Compound; Symmetry; Case; Method; Remark; Result
rhombohedral ordered Sc₀.₆In₀.₂Al₀.₂N; R3m; P = 6 GPa; PBEsol; -; harmonic mean of the directional hole effective masses 0.632 mₑ
tetragonal CaPdCl₄; I4/mcm; -; AM05; -; harmonic mean of the directional hole effective masses 1.981 mₑ
monoclinic ordered GaTeCl₀.₅Br₀.₅; Cm; -; r2SCAN+D3(BJ); -; harmonic mean of the directional hole effective masses 0.512 mₑ
orthorhombic AlB₄N₃P₂; Fmm2; -; LDA; -; harmonic mean of the directional hole effective masses 0.722 mₑ
rhombohedral SrGeF; R3̄m; +2.25% shear, axes [11̄00] and [112̄0]; PBEsol; -; "harmonic mean of the directional hole effective masses 0.915 mₑ; E_strain 0.962 meV atom⁻¹; shear stress σ_s 0.799 GPa"
triclinic ordered Mg₁.₅Zn₀.₅AlPN₄; P1; -; r²SCAN; doubtful; harmonic mean of the directional hole effective masses 1.365 mₑ
orthorhombic LaTaO₄; Pbca; (001) plane strained biaxially by -2.4%; rev-vdW-DF2; -; harmonic mean of the directional hole effective masses 2.553 mₑ
cubic Rb₂MgCaF₆; Fm3̄m; -; r²SCAN; doubtful; harmonic mean of the directional hole effective masses 3.335 mₑ
rhombohedral LiLuS₂; R3̄m; -4.5% biaxial strain parallel to (0001), zero out-of-plane strain; SCAN; -; harmonic mean of the directional hole effective masses 0.523 mₑ
C30H12O4; P-1; at 8 GPa; r2SCAN+D3(BJ); -; harmonic mean of the directional hole effective masses 0.906 mₑ
rhombohedral CdAlPTe; R3m; -; MVS; -; harmonic mean of the directional hole effective masses 0.375 mₑ
BaAg2O2; I41/amd; -; r²SCAN; -; harmonic mean of the directional hole effective masses 0.663 mₑ
Mg2SiO4; P-3m1; -2.4% biaxial strain in the (0001) plane; MS2; -; "harmonic mean of the directional hole effective masses 3.479 mₑ; E_strain 10.13 meV atom⁻¹; mean in-plane normal stress in the tension-positive convention -6.642 GPa"
NaIn3As2Se2; P-4m2; -; PBEsol+D3(BJ); doubtful: the gap is so narrow that the bands may be inverted; harmonic mean of the directional hole effective masses 0.102 mₑ
rhombohedral Be₂Zn₃Se₃Te₂; R3m; P = 1 GPa; SOGGA; -; harmonic mean of the directional hole effective masses 0.290 mₑ
Pb4GaVO8; Cmmm; at 2 GPa; GAM; -; harmonic mean of the directional hole effective masses 0.455 mₑ
triclinic C₂₈H₂₄N₂O₄S₄; P1̄; P = 2 GPa; PBEsol+D3(BJ); doubtful; harmonic mean of the directional hole effective masses 9.001 mₑ
orthorhombic ordered Hf₀.₂₅Zr₀.₇₅O₂; C222; -; r²SCAN; doubtful; harmonic mean of the directional hole effective masses 1.964 mₑ
Yb2O2S; P-3m1; at 3 GPa; SG4; 4f levels left out; harmonic mean of the directional hole effective masses 0.875 mₑ
La2ScInO6; P21/c; -; r²SCAN; doubtful; harmonic mean of the directional hole effective masses 1.350 mₑ
trigonal HgZn₅S₅Se; P3m1; -; revTPSS; -; "harmonic mean of the directional hole effective masses 0.493 mₑ; median optical transition energy 5.890 eV"
orthorhombic SrPtH₄; Immm; +3.38% shear, axes [001] and [100]; LDA; -; "harmonic mean of the directional hole effective masses 0.397 mₑ; E_strain 0.657 meV atom⁻¹; shear stress σ_s 0.542 GPa"
rhombohedral Au₃NbSe₃Te; R3m; -; SCAN; -; harmonic mean of the directional hole effective masses 0.363 mₑ
orthorhombic SrCaSiO₄; Cmcm; -; PBEsol; doubtful; harmonic mean of the directional hole effective masses 1.125 mₑ
GdVO4; I41/amd; -1.5% biaxial strain in the (100) plane; PBEsol; doubtful; harmonic mean of the directional hole effective masses 2.322 mₑ
tetragonal Cs₄RbAuO₂S; P4/mmm; -; AM05; doubtful; harmonic mean of the directional hole effective masses 1.593 mₑ
Pb5ZnS2Te4; Cm; -; PBEsol; doubtful; harmonic mean of the directional hole effective masses 0.536 mₑ
triclinic C₁₀H₈Br₂Cl₂N₂Pd; P1̄; -; HSE06+D3(BJ); doubtful; harmonic mean of the directional hole effective masses 5.204 mₑ
Si2CN4; Aea2; -1.5% biaxial strain in the (010) plane; HSE06; doubtful; harmonic mean of the directional hole effective masses 2.288 mₑ
K2SiAs2; Ibam; -; mBJ; -; harmonic mean of the directional hole effective masses 1.180 mₑ
monoclinic MgCdHg₄S₆; Cm; +1.6% strain along [100], no Poisson relaxation; r²SCAN; -; "harmonic mean of the directional hole effective masses 0.288 mₑ; E_strain 1.501 meV atom⁻¹; uniaxial tensile stress (negative in compression) 1.289 GPa"
hexagonal Kr; P6₃/mmc; P = 2 GPa; MS-B86bl; -; harmonic mean of the directional hole effective masses 1.751 mₑ